First-principles data

| Formula | System | Functional | Remark | Electron affinity (from the bulk band edge, mean of both faces) [eV] |
|---|---|---|---|---|
| slab model of the antipolar orthorhombic Pbca HfO$_{2}$ (100) surface (free-standing, 6 cation layers) | indices defined for lattice constants 10.0, 5.2, 5.0 Å, nothing adsorbed | r2SCAN+rVV10 | not checked against measurements; the k-mesh can miss a band edge | 3.06 |
| 9-cation-layer free-standing (110) slab of NaCl-type ZnO (Fm-3m) | unpassivated | r2SCAN+rVV10 | not checked against measurements; the k-mesh can miss a band edge | 4.03 |